Within r²SCAN, LaAgZn3 (space group P63/mmc) is found to have a bare Drude plasma energy of 3.98 eV, a smallest eigenvalue of the unscreened plasma frequency tensor of 3.67 eV, a lowest plasmon frequency of 11.84 eV, a Q_LSP (−ε′/ε″) at 633 nm of 0.44, a solar absorptance at zero transmittance of 35 % and a VLT (10 nm film) of 27 %. Within r²SCAN, Ca2GeNi2 (space group C2/c) is found to have a bare Drude plasma energy of 3.14 eV, a smallest eigenvalue of the unscreened plasma frequency tensor of 1.86 eV, a lowest plasmon frequency of 12.88 eV, a Q_LSP (−ε′/ε″) at 633 nm of 0.17, a solar absorptance at zero transmittance of 44 % and a VLT (10 nm film) of 33 %.